Simulation summary

| crystal | symmetry | case | method | remark | result |
|---|---|---|---|---|---|
| trifluoroacetylacetone (enol) adsorbed on β-Si3N4(0001) with 6.0 NH2 and 6.0 NH per nm² | - | associative (non-dissociative) adsorption at 0.67 nm⁻² | ωB97M-V//r2SCAN+rVV10 | not checked against measurements; at best metastable, as a reacted form is lower in r2SCAN+rVV10 | E_ads (negative for stable adsorption) -0.60 eV |
| gas-phase ion-pair formation e⁻ + GeEtCl → GeCl⁻ + C2H5⁺ + e⁻ | - | - | ωB97M-V//ωB97X-D3(BJ) | not checked against measurements | Eth (thermochemical, 0 K) 9.30 eV |
| bare a-HfO₂ | - | reaction Hf(NEtMe)4 → Hf(NEtMe)3* + NEtMe* (Hf(NEtMe)4 = tetrakis(ethylmethylamido)hafnium), 1.19 nm² supercell, gas pressure 10 Pa | transition-state theory on HSE06-D3(BJ)//r2SCAN+rVV10 | r2SCAN+rVV10 missed its lab check on sticking probabilities; crowded by its periodic images; one patch of a glass that a learned potential made; the adsorbed molecule has a nearly broken bond | Arrhenius activation energy at 250 °C, relative to the adsorbed state 0.40 eV; log10 k_fwd (k_fwd in s⁻¹, adsorbed reactant) at 250 °C 8.2 |
| Ni substituting for Al at the Σ5 (310)[001] symmetric tilt grain boundary in CsCl-type NiAl | - | 1.29 solute atoms per nm² | LAK + Landauer transport | the same calculation in r2SCAN missed its lab check on pure metals' clean boundaries; may not be converged | additional specific resistance due to the solute -0.023 fΩ m²; resistance-area product 0.572 fΩ m²; ⟨R⟩, average electron reflection probability 36.3 %; Landauer conductance per unit area 0.6356 ×10¹⁵ S/m² |
| clean germanium (001) surface with a 2×1 reconstruction | - | reaction Si (second layer) + Ge (top layer) → Si (top layer) + Ge (second layer) (direct exchange between the top two layers; the two bonded atoms swap places directly, with no adatom or vacancy to help), 2.56 nm² surface cell | r2SCAN+rVV10 | not checked against measurements | activation energy 1.82 eV; Ea,rev 1.51 eV |
| Al(CH3CH(CH2)CH3)2Cl adsorbed on Al-terminated Al3Ti(110) | - | - | RPBE//rev-vdW-DF2 | the same calculation in rev-vdW-DF2 missed its lab check; some starts fell apart, so it may be short-lived | adsorption energy (negative values indicate binding) 0.02 eV; formation energy referenced to solid Al and gas-phase CH₄, HCl and H₂ 5.27 eV |
| amorphous multicomponent oxide with In, Ga and Zn cations in a mole ratio of 1:3:2 | - | Zn atom (bonded to 4 O; to 5 O without the defect; 2.31 Å from the defect) at an O vacancy holding two H (charge +2; as one H on metal and a hydroxyl; the missing O was bonded to 1 In, 1 Ga and 2 Zn; nearest metals Ga at 1.7 Å, Zn at 2.1 Å, Zn at 2.3 Å, In at 2.8 Å and Ga at 3.5 Å) | HSE06 on r2SCAN geometries | such values missed their lab check; a learned potential made the glass | nuclear quadrupole coupling constant C_Q of ⁶⁷Zn 26.7 MHz |
| cadmium metal | P6₃/mmc, no. 194 | deformation-type intrinsic stacking fault (I2) on (0001) | LDA on r2SCAN geometries | not checked against measurements | planar fault energy 75.7 mJ/m² |
| N-Ga3 dangling bond near the polar GaN/SiO₂ interfaces | - | 0.8 Å into the GaN from interface 2, the N face, (000-1), of GaN against SiO2, total charge 0, reaction: N• + H2 → N-H + H | RPBE + transition-state theory with a kT/h prefactor | one path at one site in one model; no saddle lies above both ends; not checked against measurements | common logarithm of the zero-point-corrected back-reaction rate in s⁻¹ at 125 °C 6.5; common logarithm of the zero-point-corrected back-reaction rate in s⁻¹ at 400 °C 9.4 |
| a stack of amorphous Al2O3 on amorphous Si3N4 | - | interface 2 | HSE06 hybrid DFT | one small model of the interface; this method missed its lab check | valence band offset, EV(a-Si₃N₄) − EV(a-Al₂O₃) 2.14 eV; CBO, CBM of a-Al₂O₃ minus CBM of a-Si₃N₄ -1.15 eV |
| amorphous InGaZnO4 of low density (5.53 g/cm³) | - | In atom (with a share of the trapped electrons; neighbours O at 2.17, 2.20, 2.25, 2.31 and 2.39 Å; nearest metal In at 3.14 Å; 1.89 Å from the defect) at an O vacancy (charge 0; the missing O was bonded to 2 In and 1 Zn; nearest metals In at 1.6 Å, In at 1.9 Å, Zn at 3.4 Å, Zn at 3.4 Å and Zn at 3.5 Å) | HSE06 ΔSCF on r2SCAN geometries | not checked against measurements; a learned potential made the glass | In 3d XPS binding energy shift vs. the mean over In atoms in the defect-free film -0.05 eV |
| C49 hafnium disilicide | - | with b the longest axis and c the shortest | r2SCAN + Boltzmann transport with electron-phonon scattering | this method missed its lab check | ρa(295 K), phonon-limited 14.1 μΩ cm; ρph along the b axis at 295 K 35.9 μΩ cm; c-axis phonon-limited resistivity at 295 K 11.7 μΩ cm; 295 K lattice-scattering resistivity ρph (harmonic mean over the three principal axes) 16.3 μΩ cm; electron mean free path at 295 K, ρλ/ρph 13.2 nm |
| the gas-phase dissociative electron attachment e⁻ + ZrF2Cl2 → ZrFCl2⁻ + F | - | - | ωB97M-V//ωB97X-D3(BJ) | not checked against measurements; a ground state's spin is unsure | Eth (thermochemical, 0 K) 5.24 eV |
| the reaction NH3* + F* → NH2* + HF* on Si-terminated CoSi2(111) | - | - | harmonic transition-state theory on optB88-vdW//rev-vdW-DF2 | the same calculation in rev-vdW-DF2 missed its lab check on barriers; a lower minimum lies just before the saddle | log10 of the forward reaction rate per site in s⁻¹ at unit coverages and 200 °C 0.4; log10 of the forward reaction rate per site in s⁻¹ at unit coverages and 300 °C 2.5; log10 of the forward reaction rate per site in s⁻¹ at unit coverages and 400 °C 4.1 |
| slab of hexagonal wurtzite GaN(0001) in contact on both sides with the B-terminated surface of short-circuited ZrB₂(0001) electrodes | - | abrupt single-domain model, 8 cation planes across the film, AlB₂-type ZrB₂ lattice-matched to the film by strain, polarization pointing toward higher plane numbers | r2SCAN+rVV10 | not checked against measurements | mean Bader charge per cation in cation plane 1 1.62 e; mean Bader charge per cation in cation plane 2 1.61 e; mean Bader charge per cation in cation plane 3 1.62 e; mean Bader charge per cation in cation plane 4 1.62 e; mean Bader charge per cation in cation plane 5 1.62 e; mean Bader charge per cation in cation plane 6 1.62 e |
| gas-phase reaction RuCl4 → RuCl3 + Cl | - | - | a collision-limit estimate on ωB97M(2)//PBE0-D3(BJ) with Lindemann falloff | not checked against measurements; a ground state's spin is unsure; the products need a change of spin | log k upper limit (base 10, k in s⁻¹) at 300 °C and 100 Pa N₂ -8.1 |
| the gas-phase reaction TaCl4(Me-amd) → TaCl4 + Me-amd | - | Me-amd: N,N'-dimethylacetamidinato | PBE0-D3(BJ) | - | shortest Ta-N distance to the leaving ligand in the reactant 2.117 Å; maximum Ta-N distance to the leaving ligand in the reactant 2.120 Å; Wiberg-Mayer bond order to the leaving group (total) 1.24; Q_Bader(L), L = leaving ligand, reactant geometry -0.39 e; unrelaxed electronic dissociation energy 528 kJ/mol |
| the reaction IrF* → Ir* + F* on Si-terminated IrSi(011) (axes b < a < c) | - | - | harmonic transition-state theory on RPBE//rev-vdW-DF2 | the saddle has no imaginary mode on a rigid slab; an earlier saddle may be higher | log10 of the rate constant of the forward reaction in s⁻¹ at 200 °C 7.0; log10 of the rate constant of the forward reaction in s⁻¹ at 300 °C 7.9; log10 of the rate constant of the forward reaction in s⁻¹ at 400 °C 8.5; log10 kb (s⁻¹ per site, unit coverages) at 300 °C 0.0 |
| splitting of a free TeCl₃ molecule into neutral TeCl₂ and Cl fragments | - | - | B2GP-PLYP-D3(BJ)//ωB97X-D3(BJ) | not checked against measurements | bond cleavage energy at 0 K 1.57 eV |
| gas-phase dissociative electron attachment e⁻ + ZnCl(iPr-amd) → Zn(iPr-amd) + Cl⁻ | - | iPr-amd: N,N'-diisopropylacetamidinato | PBE0-D3(BJ)//ωB97X-D3(BJ) | not checked against measurements | Eth (thermochemical, 0 K) 1.14 eV |
| 3C-silicon carbide | F4̄3m, no. 216 | gadolinium substitutional on carbon, Gd relaxes away from the ideal site, net defect charge +3, phonon scattering by carriers not included | PBEsol (partly with r2SCAN force constants) + T-matrix and Boltzmann transport | the same calculation in r2SCAN missed its lab check on dopants that give free carriers; the defect's scattering is probably a little low; may not be converged in the phonon mesh; rough, as it's largely extrapolated to long waves; from a small supercell, whose images affect the defect strongly | lattice part of the thermal conductivity at room temperature with 1 × 10²¹ defects per cm³ 31.1 W/m-K |
| wurtzite AlN | P63mc | Si on N's site, charge +2, spin 3/2, about C3v symmetry, nucleus: Al with 4 N at 1.85 to 1.94 Å and 1 Al at 2.61 Å, 4.6 Å from the atom with the most spin, mean of 3 alike | HSE06 hybrid DFT | the isotropic part lacks core polarization | isotropic ²⁷Al HFCC 3.72 MHz; ²⁷Al anisotropic hyperfine constant b (A∥ = a + 2b) 0.79 MHz |
| nickel monosilicide | Pnma, no. 62 | freestanding 0.77-nm-thick (100)-oriented thin film, 12-atomic-layer slab, both surfaces Si-terminated, unrelaxed spacing of 0.87 Å to the subsurface Ni layer, ordered O adlayer (5.4 atoms/nm²) on the top surface, T = 300 K, transport along [001] | RPBE on rescaled r2SCAN geometries | not checked against measurements | ballistic conductance per width G/W at -0.2 eV relative to the Fermi level 3.00 G₀/nm; ballistic conductance per width G/W at -0.1 eV relative to the Fermi level 3.55 G₀/nm; ballistic conductance per width G/W at +0.1 eV relative to the Fermi level 3.08 G₀/nm; ballistic conductance per width G/W at +0.2 eV relative to the Fermi level 3.14 G₀/nm |
| Zr2InC MAX phase | P63/mmc | r2SCAN structure | r2SCAN meta-GGA | - | average carrier speed at the Fermi level 6.51 ×10⁵ m/s |
| short-circuited W(110)/Hf₀.₅Zr₀.₅O₂(001)/W(110) capacitor with a polar Pca2_1 film | - | 8 cation planes thick, ordered alloy, bcc W strained to fit the film, abrupt single-domain model, polarization counted from cubic fluorite, with Nb in place of all the outermost cations and 1/2 O added for each outermost cation at its top interface, polarized toward the top interface, at the interface that the polarization points away from | r2SCAN+rVV10 | not checked against measurements | interface distance d from the film's terminal cations to the electrode's first atomic layer 2.79 Å; Δz_buckling (first electrode layer) 0.22 Å; Bader charge summed over the near half of the electrode, per interface area 3.20 e/nm²; average net charge on the film's outermost oxygen atoms from Bader analysis -1.26 e; maximum height of the film's O atoms above its outermost cation plane 1.48 Å |
| reaction of HfF₄ with HI to form HfF₃I and HF in the gas phase | - | - | CCSD(T)//ωB97X-D3(BJ) | the same calculation in ωB97M-V missed its lab check on transition metals' reaction enthalpies | enthalpy change from reactants to products at 298 K 35.7 kJ/mol |
| 3C-SiC (F-43m) with Sb on 3.7% of the C sites (1.8×10²¹ cm⁻³) | - | periodic array of neutral dopants, at the undoped r2SCAN lattice, no spin-orbit coupling | r2SCAN meta-GGA | not checked against measurements | height of the Fermi level above the conduction band bottom in the undoped crystal with the same free-electron density and a uniform neutralising background 0.712 eV |
| the gas-phase addition WOCl4 + BH3 → WH(BH2O)Cl4 | - | - | transition-state theory with Eckart tunneling on PW6B95-D3(BJ)//ωB97X-D3(BJ) | not checked against measurements; may be far slower at low pressure | log₁₀[k∞(100 °C)/(cm³ molec⁻¹ s⁻¹)] -12.7; log₁₀[k∞(200 °C)/(cm³ molec⁻¹ s⁻¹)] -12.7; log₁₀[k∞(300 °C)/(cm³ molec⁻¹ s⁻¹)] -12.7; log₁₀[k∞(400 °C)/(cm³ molec⁻¹ s⁻¹)] -12.6 |
| polar orthorhombic Hf₀.₅Zr₀.₅O₂ (space group Pca2₁) | - | (001) film, -1% biaxial strain, Hf₁₆Zr₁₆O₆₄ SQS cell, homogeneous polarization switching with polar and spacer layers interchanged | HSE06 on r2SCAN+rVV10 geometries | not checked against measurements | ferroelectric switching energy barrier 61.1 meV per formula unit |
| L10 PtCd | - | - | r2SCAN meta-GGA | - | unit cell dimension a 2.977 Å; unit-cell edge length c 3.841 Å |
| gaseous B(vinyl)Cl2⁺ | - | doublet, cation of: dichloro(vinyl)borane | ωB97X-D3(BJ) | - | Hirshfeld charge on B 0.21 e; sum of Hirshfeld atomic charges over the vinyl group 0.59 e; min. signed Hirshfeld charge on one Cl atom 0.08 e; most positive Cl net atomic charge by Hirshfeld partitioning 0.11 e; Hirshfeld atomic spin population of boron 0.04; Hirshfeld spin population on the ethenyl ligand 0.83 |
| S on the Si site at the (114)[11̄0] symmetric tilt grain boundary in C11b MoSi₂ | - | substituted for the most compressed Si atom, one solute atom per 0.81 nm² of grain boundary | r2SCAN meta-GGA | not checked against measurements | solute binding energy relative to a substitutional site in bulk MoSi₂, negative if bound -0.29 eV |